Simulation summary

A Cl atom (bonded to 3 Cu of the surface) of the adsorbed product of the step AlCl3 → AlCl2* + Cl* on bare Cu(111) (coverage 1.14 per nm²) was studied in r2SCAN+rVV10 (remark: the product may have lower forms), where its shortest adsorbate–surface Cl–Cu distance equals 2.35 Å, its longest Cl–Cu bond length to the surface equals 2.36 Å and its Δz above the uppermost heavy atom of the adsorbate-free surface equals 1.9 Å. adsorbed cyclo[CH2CHCHCHCHCH] on TiSi2(131) in the C54 structure with Si/Ti termination (lattice axes ordered a < b < c) was studied in rev-vdW-DF2 (remark: this method missed its lab check), where its formation energy relative to CH4(g) and H2(g) equals 5.06 eV. 2H-WS2 (P63/mmc) with Te on 2.08% of the S sites (7.7×10²⁰ cm⁻³) (bulk layered crystal, periodic array of neutral dopants, at the undoped r2SCAN+rVV10 lattice, no spin-orbit coupling) was studied in HSE06 on r2SCAN+rVV10 geometries (remark: not checked against measurements), where its ΔE_VBM (doped minus undoped, host cores aligned) equals 0.010 eV, its spectral weight retained by the valence band edge equals 99 %, its projection of the VBM state onto Te equals 0.7 %, its doping-induced conduction band edge shift (aligned at the host cores) equals -0.032 eV, its CBM spectral weight equals 98 % and its Te character at the bottom of the conduction band equals 2.1 %. the reaction Ru(acac)2(CO)* → Ru(acac)2* + CO* on Al/Ru-terminated RuAl(110) (acac: acetylacetonate) was studied in rev-vdW-DF2 (remark: this method puts whole depositions too far uphill), where its reaction energy for separately adsorbed reactants and products equals -0.28 eV. The reaction H2O(g) + Cl* → OH* + HCl(g) (exchange with a surface group; the molecule's H atom bonds to the surface group's Cl atom, and the rest of the molecule stays on the surface) at a surface Ga atom on otherwise clean (10-10)-oriented GaN surface (with an H-terminated N neighbour, 1.32 nm² supercell) was studied in r2SCAN+rVV10 (remark: not checked against measurements), where its adsorption energy before reaction (negative if bound) equals -1.74 eV and its reaction energy from separated reactants to separated products equals 1.02 eV. Within PBEsol (partly with r2SCAN force constants) + T-matrix, P on Ga's site in ZnInGaO4 [R3m] (ordered model, charge +2) (remark: not checked against measurements; the defect's scattering is probably a little low; a charged defect's resonance can depend on the cell's size; the real, disordered material conducts heat much less well) is found to have a lowest resonant phonon-scattering frequency, sharp or broad, from the scattering phase shifts of 4.3 THz. The reaction GaCH3(g) + H* → GaH(CH3)* (insertion in a surface bond) at a surface Ge atom on H/Ge(111) (1.25 nm² surface cell) was studied in HSE06-D3(BJ)//r2SCAN+rVV10 with a ωB97M-V cluster correction (remark: not checked against measurements), where its activation energy from the adsorbed state equals 1.11 eV, its ΔE‡ measured from the infinitely separated reactants equals 0.74 eV, its activation energy for the back reaction equals 2.10 eV and its overall reaction barrier, maximum energy rise from any state to a subsequent state equals 1.11 eV. Within RPBE on r2SCAN geometries, a single interstitial Ga atom in a-Ru70Ta30 (largest-void insertion with ionic relaxation, mean of the per-site values) (remark: not checked against measurements; a learned potential made the glass) is found to have a solution energy with bulk gallium as the reference state of -0.37 eV. a Ga vacancy near the interface of Al2O3 on GaN(0001) (0.8 Å into the GaN from interface 1, the Ga face, (0001), of GaN against Al2O3) was studied in TASK (remark: one site in one model; a metastable level in HSE06; the defect moves or rebonds away from this site; includes a wider rearrangement of the stack; the same calculation in HSE06 missed its lab check), where its Fermi level position above the GaN VBM where the stable charge state changes between +2 and +1 equals 1.36 eV. RP-structured Ca4Ti3O10 (single-domain P21/c phase at 0 K, (001) thin film with 0% in-plane biaxial strain, axes as in the undistorted RP cell, a ≤ b, strain held fixed) was studied in DFT-PBEsol (remark: the same calculation in r2SCAN+rVV10 missed its lab check; the Ruddlesden-Popper cell can't hold tilts that may lower it), where its orientationally averaged static dielectric constant equals 183, its static dielectric constant perpendicular to the film equals 35.3, its static dielectric constant along a equals 257, its b-axis static dielectric constant equals 257 and its zero-frequency relative permittivity for E ∥ c equals 35.2. An ordered monolayer of the thiol C12H26S (R-SH → RS* + ½ H2, R = dodecyl) on clean palladium (111) surface (5.09 molecules/nm², 1 per cell) was studied in optB88-vdW on rev-vdW-DF2 geometries (remark: not checked against measurements; r2SCAN+rVV10's magnetism here may be an artefact; noisy by about 0.05 eV), where its φ (uncoated substrate) equals 5.59 eV. A Zn atom (bonded to 4 O; 2.10 Å from the defect) at an O vacancy (charge +2; the missing O was bonded to 2 In and 1 Zn; nearest metals Zn at 2.1 Å, In at 2.4 Å, In at 2.8 Å, Zn at 3.1 Å and Zn at 3.1 Å) in amorphous indium gallium zinc oxide with an atomic ratio of In:Ga:Zn = 2:1:3 was studied in DFT (r2SCAN) (remark: not checked against measurements; a learned potential made the glass; includes a lasting rearrangement of the glass; without the cell's charged background, about 0.2 eV higher per unit of positive charge; with the core hole its sign may differ), where its initial-state Zn 1s core-level binding energy shift relative to the Zn average in the defect-free film equals 0.06 eV and its Zn 1s binding energy shift without final-state effects, relative to the same atom in the absence of the defect equals 0.33 eV. The W_Hf–Si_Hf complex in m-HfO2 (charge -2, spin 1, about C1 symmetry, nucleus: Si with 3 O at 1.67 to 1.70 Å, part of the defect, 3.66 Å from the atom with the most spin) was studied in hybrid DFT (HSE06) (remark: may be spin-contaminated; the isotropic part lacks core polarization), where its ²⁹Si principal hyperfine coupling constant (smallest in magnitude) equals 780 MHz, its median-magnitude eigenvalue of A(²⁹Si) equals 782 MHz and its ²⁹Si principal hyperfine coupling constant of largest magnitude equals 872 MHz. Within DFT (r2SCAN), an O atom (bonded to 1 In and 2 Ga at 1.84 to 2.04 Å) in amorphous indium gallium oxide with an atomic In:Ga ratio of 2:1 (melt-quench model no. 6, without defects) (remark: such values missed their lab check; a learned potential made the glass) is found to have a C_Q(¹⁷O) of 5.40 MHz and a η (EFG) of 0.16. Within DFT (r2SCAN), the point defect O_i in wurtzite AlN (total magnetic moment 1 μB for q = +1 and 0 μB for q = 0) (remark: the same atoms are lower as another defect; from an extrapolated curve; such values missed their lab check) is found to have a ΔE_rel at q = +1, initial geometry q = 0 of 1.17 eV and a Huang–Rhys factor on the q = +1 potential energy surface, starting from the q = 0 structure of 27. A Ga atom (bonded to 4 Cl) of intact adsorbed Ga2Cl6 on α-cristobalite SiO2(101) with 4.9 Q³ silanols/nm² (coverage 0.61 × 10¹⁴ cm⁻²) was studied in r2SCAN+rVV10 (remark: partly dissociated, with a bond stretched by over 18%), where its smallest bond length d(Ga–Cl) equals 2.12 Å, its longest Ga–Cl bond length equals 2.37 Å and its Δz above the uppermost heavy atom of the adsorbate-free surface equals 2.6 Å. Within rev-vdW-DF2, the band of the bend of CH bonded to two C and Ta (mixed with the C-C stretch of CH bonded to two C and Ta; bend of CH bonded to two C and two Ta; the higher in wavenumber of 2 such; one mode per cell) at the reacting site after the step RuCp2 → Ru(C5H5)* + C5H5* on pristine Ta(110) (cell area 1.2 nm²) (remark: not checked against measurements; the product may have lower forms) is found to have an infrared intensity per cell for polarization perpendicular to the surface of 0.0 km/mol. Within RPBE//rev-vdW-DF2, atomic O adsorbed on Ru(0001) precovered with 1.9 (MeCp) per nm² (1.59 nm² cell) (remark: the same calculation in rev-vdW-DF2 missed its lab check on clean surfaces; the clean surface's cell may differ in width) is found to have a change in adsorption energy relative to the clean surface (positive = weaker binding) of 0.03 eV. the aqueous cleavage of the Si-N bond of Si(NHSiH3)(OH)2-NHSiH3 (a cluster model of silicon nitride) by H2PO4⁻ (3 further explicit waters, etchant at 1 mol/L, associative path) was studied in PBE0-D3(BJ)/SMD//B3LYP-D4 (remark: this method missed its lab check; ωB97M-V's Si-N barriers are far below those from measured etch rates), where its Gibbs free energy of activation ΔG‡ at 25 °C for the greatest climb from the reactants or any previously reached minimum equals 54.8 kJ mol⁻¹ and its log10 k (Eyring, per bond, k in s⁻¹, 25 °C, 1 M etchant) equals 3.2. the exit-channel complex of the protolysis MoHCl3(g) + H2(g) → MoH2Cl2(g) + HCl(g) (triplet state) was studied in ωB97X-D3(BJ), where its entropy relative to the separated reactants at 298 K and 1 bar equals -94.4 J/(mol K), its sum of Hirshfeld charges on the atoms of the first reactant equals -0.03 e and its Nα − Nβ on the first reactant fragment equals 1.98. Within ωB97M-V/SMD//B3LYP-D4, the aqueous cleavage of the Si-O bond of SiF-O at a corner of the cube Si8O12, whose other corners bear H (a cluster model of SiO2) by OH⁻ (3 further explicit waters, etchant at 1 mol/L, associative path) (remark: this method missed its lab check; the change with temperature is unreliable) is found to have a Gibbs free energy of activation ΔG‡ at 80 °C for the greatest climb from the reactants or any previously reached minimum of 65.5 kJ mol⁻¹ and a log10 k (Eyring, per bond, k in s⁻¹, 80 °C, 1 M etchant) of 3.2. An ordered monolayer of the phosphonic acid C11H25O3P (R-PO(OH)2 → RPO3H* + ½ H2, R = undecyl) on bare Ir(111) (5.24 molecules per nm², 1 per cell) was studied in r2SCAN+rVV10 on rev-vdW-DF2 geometries (remark: not checked against measurements; a thicker slab probably binds a little more strongly), where its SAM formation energy per molecule vs the unfunctionalized surface and gas-phase precursor (negative if exothermic) equals -2.30 eV. Within hybrid DFT (HSE06), interstitial hydrogen close to the interface between pseudomorphic Al0.5Ga0.5N and GaN(0001) (2.4 Å into the Al0.5Ga0.5N from interface 1, the Ga face, (0001), of GaN against Al0.5Ga0.5N, bonded to 1 N at charge +1, bonded to 1 Al + 2 Ga at charge -1) (remark: one site in one model; one charge is only metastable; this method missed its lab check; includes rebonding) is found to have a vertical transition level relative to the valence band maximum of GaN, q = 0 → +1 of -0.05 eV, a lattice relaxation energy following the vertical 0 → +1 transition of 3.61 eV and a mass-weighted distortion ΔQ (+1/0) of 6.7 amu^½ Å. The Li_i–In_Ga complex in monoclinic Ga2O3 (charge state +1, at the Ga site coordinated by 6 O at 1.94–2.07 Å) was studied in DFT (r2SCAN) (remark: such values missed their lab check, which had only other elements), where its Ga 2p binding energy shift relative to defect-free bulk in the initial-state approximation (single atom 2.0 Å from the defect centre) equals 0.68 eV, its Ga 2p binding energy shift relative to defect-free bulk in the initial-state approximation (single atom 2.4 Å from the defect centre) equals 0.50 eV, its Ga 2p binding energy shift relative to defect-free bulk in the initial-state approximation (single atom 3.2 Å from the defect centre) equals 0.61 eV and its Ga 2p binding energy shift relative to defect-free bulk in the initial-state approximation (single atom 3.8 Å from the defect centre) equals 0.52 eV.